When the complexation equilibrium [Ru(H2O)6]²⁺ + C5H7O2⁻ ⇌ [Ru(C5H7O2)(H2O)4]⁺ + 2 H2O in water (ligand, in any protonation state: acetylacetonate) is calculated with r²SCAN-D4/SMD//B3LYP-D4 with no outer waters (remark: the same calculation in ωB97M-V/SMD missed its lab check; the method's mean absolute error on like measurements is 8.8 log units; a structure keeps a stray imaginary mode), the base-10 logarithm of the binding constant K at 25 °C is 23.2.
When the transition state for diffusion of C into the Co/Si-terminated CoSi2(110) surface (1.2 C atoms/nm², between its most stable site up to 2.15 Å deep and that 2.15 to 4.3 Å deep) is calculated with rev-vdW-DF2, the perpendicular height of carbon measured from the outermost atoms of the clean surface is -1.08 angstrom, the shortest d(C–Co) is 1.88 angstrom, the shortest d(C–Si) is 1.91 angstrom and the q_Bader(C) is -1.89 e.
When a C atom (in a molecule with no bond to the surface; bonded to H and 2 O) of intact adsorbed HCOOH on α-cristobalite SiO2(101) with OSiMe3 and OH coverages of 2.4 and 2.4 nm⁻² (coverage 0.61 per nm²) is calculated with HSE06 ΔSCF on r²SCAN+rVV10 geometries (remark: its lab check passed, but had no case like this; one of several forms of this termination; at best metastable, as a reacted form is lower; less sure, as electrons probably drifted into a level that the hole pulls down), the C 1s core ionization energy (relative to the vacuum level of the surface with no adsorbate, calibrated using one experimental peak) is 294.62 eV.
When an isolated He⁰–Be⁰ atom pair (lowest electronic state found, head-on collision, by centre-of-mass energy) is calculated with scalar-relativistic ωB97M-V (remark: not checked against measurements), the r_min at 1000 eV is 0.0790 angstrom.
We ran rev-vdW-DF2 on CH3NHCHCH2 on the (0001) surface of ruthenium and found that its ΔZPE of adsorption is 0.01 eV, its net charge of the adsorbed species by Bader analysis is -0.22 e, its adsorbate-induced work function change, one adsorbate per 1.02 nm² is -1.20 eV and its harmonic ν_max of the adsorbate is 3289 1/cm.
We ran rev-vdW-DF2 on the band of the O-H stretch of hydrogen-bonded OH bonded to two Hf (the higher in wavenumber of 2 such; one mode per cell) at the reacting site after the step O-H* + HfCl4 → O-HfCl3* + HCl on hydroxylated (001)-oriented monoclinic HfO2 surface with 7.6 × 10¹⁴ bridging OH/cm² (1.1 nm² cell) (remark: the product may have lower forms) and found that its mean bond length ⟨r⟩ of the stretching bonds is 0.990 angstrom.
We ran scalar-relativistic r²SCAN on an isolated O⁰–Tl⁰ atom pair (lowest electronic state found, the interaction energy over the bare nuclei's repulsion) (remark: not checked against measurements) and found that its Coulomb screening function at an internuclear distance of 0.5 Å is 0.0544, its Coulomb screening function at an internuclear distance of 0.6 Å is 0.0362 and its Coulomb screening function at an internuclear distance of 0.7 Å is 0.0245.
When Cu on Si's site in MoSi2 [I4/mmm] is calculated with RPBE on r²SCAN geometries (remark: not checked against measurements; may not be converged with the cell's size), the heat of solution of copper (references: bulk Cu and bulk Si) is 1.31 eV.
We ran r²SCAN ΔSCF on r²SCAN+rVV10 geometries on an N atom (bonded to N) of intact adsorbed N2 on pristine (010) facet of Pnma NiSi (smallest lattice constant b) (coverage 0.89 per nm²) (remark: not checked against measurements; the thin slab distorts; the surface is metastable, as it has a lower form) and found that its shift in the nitrogen 1s binding energy with respect to nitrogen bonded to nitrogen in gaseous N2, once the adsorbate-free surface's work function is added is -5.58 eV, its nitrogen 1s binding energy shift excluding final-state relaxation (measured from N bonded to one neighbouring N in N2 vapour, aligned to the vacuum level by adding the adsorbate-free work function) is 0.28 eV and its ΔBE_final-state(N 1s) relative to N bonded to N in N2(g) after adding Φ of the adsorbate-free surface is -5.86 eV.
We ran ωB97M-V//ωB97X-D3(BJ) on the gas-phase dissociation HfMeF2 → HfF2 + CH3 (remark: not checked against measurements; the spin-orbit correction may lower a closed shell slightly too much) and found that its bond dissociation energy (BDE) at 0 K is 2.95 eV.
When the reaction OH* + BuSH → SBu* + H2O (BuSH = butanethiol) on OH-covered wurtzite CoO(0001) (5.7 bridging OH/nm²) as a model for the native oxide on Co (1.40 nm² cell, gas at 10 Pa) is calculated with transition-state theory on r²SCAN+rVV10 (remark: this method missed its lab check on sticking probabilities), the log10 of the reverse rate constant in s⁻¹ at 250 °C is 10.2 and the log10 of the reaction probability per surface collision at 250 °C is 0.0.
We ran r²SCAN+rVV10 on SiH(NMe2)3 adsorbed on bare Ti(0001) (coverage 0.84 per nm², intact) (remark: this method missed its lab check; the slab's magnetism is unchecked; the slab's magnetism is probably much exaggerated; at best metastable, as a reacted form is lower in r2SCAN+rVV10) and found that its E_slab+ads − E_slab − E_ads,free is -1.12 eV.